Crystal, Case, Functional, Remark, ΔZPE for co-adsorbing both reactant molecules prior to reaction [eV]
β-Si3N4(0001) passivated by 6.0 NH2 and 6.0 NH per nm², "etch step (*N)SiF3 + HF(g) + H2O(g) → *NH + H2O(g) + SiF4(g) (HF breaking the last Si-N back bond, with H2O as the proton's relay; once the site has reacted with 2 HF; the site also has a dative bond), 1.50 nm² cell", r²SCAN+rVV10, a proton is already shared or passed in the adsorbed state; the reference surface relaxed to a lower form, 0.20